Computed values

Task: estimate the optB88-vdW result for substitutional Pt on the Co site (site 2 of 2) in orthorhombic Co2NiCuAl4 (Pmm2) (1 out of 8).
Answer: electronic density of states near the Fermi level (within about 0.4 eV) 0.403 states/eV per atom

Q: What does HSE06 give for substitutional As on the Ge site in monoclinic LaPtGeSi (P21/m) (1 out of 8)?
A: The electronic density of states near the Fermi level (within about 0.4 eV) is 0.274 states/eV per atom.

Task: estimate the HSEsol+SOC result for substitutional O on the N site (next to 6 Mo) in trigonal TiMoAlN (P-3m1) (1 out of 8).
Answer: electronic density of states near the Fermi level (within about 0.4 eV) 0.354 states/eV per atom

Q: What does HSE06 give for rhombohedral Ta3W (R-3m)?
A: The electronic density of states near the Fermi level (within about 0.4 eV) is 0.895 states/eV per atom.

Task: estimate the AM05 result for substitutional Ag on the Pt site (site 3 of 5) in tetragonal Pt12Ni3Cu (P4/mmm) (dopant: Ag, 8.33%).
Answer: electronic density of states near the Fermi level (within about 0.4 eV) 1.304 states/eV per atom, near-EF spin polarization -22.50 % and maximum site-projected spin moment 0.663 μ_B

Task: estimate the PBEsol+D3(BJ) result for Mg2InCuAl3Ge2 (Amm2).
Answer: electronic density of states near the Fermi level (within about 0.4 eV) 0.309 states/eV per atom, G_VRH 39.00 GPa, polycrystalline Young's modulus (Hill) 100.7 GPa, highest Γ-point phonon frequency of the simulation cell 319.2 1/cm, E_mix (ref. Mg3CuAl3Ge2 and In3CuAl3Ge2, both P-62m) 13.87 meV per atom and ν (Hill average) 0.291

Task: estimate the PBEsol result for Bi substituting for Ag in SrAg3Se3 (R-3) (1 in 12).
Answer: electronic density of states near the Fermi level (within about 0.4 eV) 0.425 states/eV per atom

Q: What does r2SCAN+SOC give for Hf substituting for Zr in Zr2V3Ru (P63/mmc) (1 in 12)?
A: The electronic density of states near the Fermi level (within about 0.4 eV) is 0.954 states/eV per atom.

Task: estimate the OFR2 result for tetragonal CoAl3 (P42/mnm).
Answer: electronic density of states near the Fermi level (within about 0.4 eV) 0.321 states/eV per atom

Task: estimate the r2SCAN+SOC result for substitutional Zr on the Nb site (site 2 of 2) in tetragonal TaNb5Ir2 (P-4m2) (1 out of 20).
Answer: electronic density of states near the Fermi level (within about 0.4 eV) 0.624 states/eV per atom

Q: What does AM05 give for a neutral H interstitial in MnRh5Se8 (I-4m2) (28-atom cell)?
A: The electronic density of states near the Fermi level (within about 0.4 eV) is 0.464 states/eV per atom, the near-EF spin polarization is 7.09 %, the total spin moment ms of the cell is 6.022 μ_B and the maximum site-projected spin moment is 3.634 μ_B.

Task: estimate the PBEsol result for neutral antisite Au on the Ag sublattice (site 1 of 3) in orthorhombic Au4Ag3Bi (Pmma) (32-atom host supercell) (remark: doubtful).
Answer: electronic density of states near the Fermi level (within about 0.4 eV) 0.279 states/eV per atom

Q: What does HSE06 give for substitutional Ga on the Sn site (11-fold site) in orthorhombic Sr3Sn5 (Cmcm) (1 out of 20)?
A: The electronic density of states near the Fermi level (within about 0.4 eV) is 0.351 states/eV per atom.

Q: What does r2SCAN+rVV10 give for Co substituting for Zr (12-fold site) in Zr5Te4 (I4/m) (1 in 15)?
A: The electronic density of states near the Fermi level (within about 0.4 eV) is 0.532 states/eV per atom, the near-EF spin polarization is -0.56 %, the total spin moment ms of the cell is 2.062 μ_B and the maximum site-projected spin moment is 2.002 μ_B.

Task: estimate the r2SCAN+SOC result for substitutional Au on the Pd site (site 2 of 2) in orthorhombic CaPd6In6 (Immm) (dopant: Au, 16.7%).
Answer: electronic density of states near the Fermi level (within about 0.4 eV) 0.467 states/eV per atom

Q: What does PBEsol give for Pt substituting for Ni (next to 4 Co and 4 Ni) in Y2Co5Ni5 (Pmmm) (1 in 10)?
A: The electronic density of states near the Fermi level (within about 0.4 eV) is 1.239 states/eV per atom, the near-EF spin polarization is -51.59 %, the total spin moment ms of the cell is 16.83 μ_B and the maximum site-projected spin moment is 1.521 μ_B.